## K3Ag3Sb2 (space group R-3m), neutral Sb vacancy, 32-atom cell
r2SCAN meta-GGA results
mean radial shift ⟨Δr⟩ of the defect's first neighbours (negative if inward): 0.059 Å
greatest distance moved by any host atom: 0.295 Å

## Ru2MnMoTa2 (space group I4mm)
HSE06 hybrid DFT results
remark: doubtful: it includes the strain energy of another functional's geometry
E_form: 0.03 eV/atom

## InAgMg14 (space group P4/mmm)
r2SCAN meta-GGA results
cell parameter a: 6.261 Å
c-axis length: 8.958 Å

## SnCd2Pb4Te7 (space group Cm), substitutional antimony on the lead site (SbPb) (site 2 of 4), sublattice concentration 1/12
SG4 results
substitution energy: 0.77 eV

## Ag7Au2 (space group P-62m)
rVV10 results
mean density of states in a window of roughly ±0.4 eV centred on E_F: 0.276 states/eV per atom

## H6InGaN2F6 (space group Cm)
DFT (PBEsol) results
effective mass of electrons: 0.55 m0

## Ni4Pt5, (001) thin film, around 8 Å thick, {210} surface in the parent cubic setting
r2SCAN meta-GGA results
mean density of states in a window of roughly ±0.2 eV centred on E_F: 1.054 states/eV per atom
spin polarization P close to the Fermi level: -46.33 %
maximum site-projected spin moment: 0.973 μB

## Pt6Y2P(0001) slab (space group R-3m), 17.0-Å-thick slab
N12 results
remark: doubtful: it includes the strain energy of another functional's geometry
surface energy: 1.02 J/m2

## Sn5Si7 (space group Pmm2), substitutional cobalt on the silicon site (CoSi) (site 3 of 7), sublattice concentration 1/14
DFT-LDA results
remark: doubtful
total spin moment per cell: 0.175 μB
maximum site-projected spin moment: 0.131 μB

## PtIrZr4(101) slab (space group P4/mcc), 6.3-Å-thick slab
SG4 results
mean density of states in a window of roughly ±0.2 eV centred on E_F: 1.170 states/eV per atom

## VCsS2O8 (space group P-3), neutral lithium at an interstitial site (Li(i)), 36-atom supercell, elemental reference states
HSE06 hybrid DFT results
remark: doubtful: it includes the strain energy of another functional's geometry
formation energy: -1.39 eV

## SnCd3K2P4(010) slab (space group Cm), 8.6-Å-thick slab
BEEF-vdW results
remark: doubtful: it includes the strain energy of another functional's geometry
surface energy: 0.47 J/m2

## Al2Ga3P5(100) slab (space group Imm2), 7.7-Å-thick slab
DFT (PBEsol) results
electron affinity χ: 4.32 eV

## Mg5S4Se (space group I4/mmm)
rSCAN results
harmonic average of the effective mass of holes over crystal directions: 0.505 m0

## MgLaCu2Al (space group I-4m2), (100) surface, 8.3 Å film
r2SCAN meta-GGA results
surface energy: 1.14 J/m2

## V3BaO8 (space group P21/m), substitutional manganese on the vanadium site (Mn(V)) (site 1 of 3), sublattice concentration 1/12
r2SCAN+rVV10 results
remark: doubtful: it includes the strain energy of another functional's geometry
substitution energy: 4.07 eV

## alpha-Y2NCl3, neutral chlorine vacancy (VCl) (3-fold site), calculated in a cell of 24 atoms
DSH results
calculated largest energy gap near the Fermi level: 3.332 eV
calculated energy gap between occupied and unoccupied states: 1.655 eV
total spin moment per cell: 1 μB
maximum site-projected spin moment: 0.066 μB

## Al4InAs3Sb2(100) slab (space group C2), 14.1-Å-thick slab
MVS results
electron affinity χ: 4.54 eV

## Ti4Pt4Ge3Si (space group R3m), Cu substituting for Pt (site 4 of 4), 1 in 12
HSE06 hybrid DFT results
calculated energy gap between occupied and unoccupied states: 0.000 eV

## diamond cubic Si
r2SCAN meta-GGA results
calculated largest energy gap near the Fermi level: 0.782 eV
calculated energy gap between occupied and unoccupied states: 0.782 eV
experiment: band gap = 1.1 eV (bulk)

## GaIn5P4Sb2 (space group Cm)
MACE-MPA-0 (machine-learned potential) results
Hill shear modulus: 23.67 GPa
VRH-averaged elastic modulus E: 62.14 GPa
highest Γ-point phonon frequency of the simulation cell: 316.7 cm⁻¹
formation energy referenced to the Cm phases of Ga3P2Sb and In3P2Sb: 3.506 meV/atom
ν_VRH: 0.313
estimated Vickers hardness (empirical correlation): 3.574 GPa

## ZnAu4LaMg2(11-20) slab (space group R-3m), 9.0-Å-thick slab
DFT (PBEsol) results
WF: 3.88 eV

## AgCu2LiBa4As4 (space group Cm)
HSE06 hybrid DFT results
calculated electronic band gap: 0.65 eV

## Ta2Mg2O7 (space group P-1)
DFT (PBEsol) results
effective mass of electrons: 1.44 m0